DFT results

When weberite Sr2Sb2O7 (-2.4% (001) biaxial strain, out-of-plane dimension fixed) is calculated with r2SCAN, the total (electronic + ionic) dielectric constant is 12.
We ran r2SCAN on AuAg2K3Cl6 [#12] and found that its V/N is 37 A^3/atom.
We ran Hartree-Fock on WMoSe6 [#12] (remark: doubtful: the cell isn't fully relaxed) and found that its V/N is 25 A^3/atom.
When SrCaCu2Ga2 [P-3m1] is calculated with MACE-MPA-0 (machine-learned potential), the Voigt–Reuss–Hill shear modulus is 20.72 GPa, the VRH Young's modulus is 52.86 GPa, the C11 is 84.95 GPa, the C12 is 31.86 GPa, the C13 is 30.59 GPa and the C33 is 35.98 GPa.
When CdBe2Se3 [#9] is calculated with MACE-MPA-0 (machine-learned potential), the enthalpy of formation is -0.7 eV/atom.
We ran MACE-MPA-0 (machine-learned potential) on TlCsI2 [#160] and found that its V/N is 52 A^3/atom.
When Al5NAs4 [#44] is calculated with HSE06, the calculated band gap is 0.6 eV.
When In2O3 [#12] is calculated with evGW0@r2SCAN, the calculated band gap is 2.4 eV. As measured, In2O3 (cubic, Ia-3) has a band gap of 2.8 eV (direct).
We ran HSE06 on InCaAsO [#186] and found that its CBM effective mass is 0.17 mₑ.
We ran PET-OMat-S (machine-learned potential) on TiHf3C4 [#47] (remark: without LO-TO splitting) and found that its highest Γ-point phonon frequency is 693 1/cm.
We ran r2SCAN on ZnPt6Sc [#123] and found that its basal-plane ρ_e-ph at 300 K is 17.31 micro-ohm cm, its phonon contribution to the c-axis resistivity at 300 K is 21.49 micro-ohm cm, its electron-phonon coupling constant λ is 0.421 and its electron mean free path at 300 K is 6.457 nm.
When rock-salt SnTe [#225] ((111) plane strained biaxially by +1%) is calculated with PET-OMat-S (machine-learned potential), the elastic strain energy is 1.081 meV per atom and the mean in-plane stress σ_∥ (positive = tensile) is 0.488 GPa.
We ran rVV10 on ZrBaO3 [#140] ((001) plane strained biaxially by -1.5%) and found that its calculated minimum direct band gap is 3.291 eV. In the lab, unstrained ZrBaO3 (cubic perovskite, Pm-3m) shows a smallest direct gap of 5.3 eV (Gamma-Gamma).
When Ga4InP4Sb [#160] (shear strain of +4.5% between the [11-20] and [1-100] directions) is calculated with r2SCAN, the average nearest-neighbor distance is 2.390 angstrom, the shortest Ga–X distance (X in the first shell) is 2.345 angstrom and the longest center-to-vertex distance in the Ga coordination polyhedron is 2.558 angstrom.
When AlInSrTeSe3 [#39] is calculated with PBEsol, the V/N is 29 A^3/atom.
When SnPbNa2Cl6 [#146] is calculated with PBEsol, the total (electronic + ionic) dielectric constant is 19.
We ran mBEEF on K2CrH5 [P4/mmm] (remark: doubtful: it includes the strain energy of another functional's geometry) and found that its enthalpy of formation is -0.3 eV/atom.
We ran AK13 on Zn2HgMgS4 [#121] and found that its reciprocal of the direction-averaged inverse hole effective mass is 0.679 mₑ.
We ran HISS on WB2 [#65] and found that its DOS within ~0.4 eV of E_F is 0.356 states/eV per atom.
We ran r2SCAN on BaSrMgB2S6 [Cm] and found that its average nearest-neighbor distance around Ba (CN = 9) is 3.288 angstrom and its average nearest-neighbor distance around Sr (CN = 9) is 3.235 angstrom.
When SnCdAg2Se2S2 [#6] is calculated with PET-OMAD-S (machine-learned potential), the enthalpy of formation is -0.3 eV/atom.
We ran PBEsol on LaRh2Si2N [I4/mmm] (+1.5% biaxial strain in the (100) plane) and found that its V/N is 16 A^3/atom.
We ran PBEsol on V2HfSrO8 [#12] and found that its enthalpy of formation is -2.9 eV/atom.
When ZnBeTe2 [#31] (uniaxial strain ε = +1.2% along [001]) is calculated with PBEsol (remark: without LO-TO splitting), the highest Γ-point phonon frequency is 486 1/cm.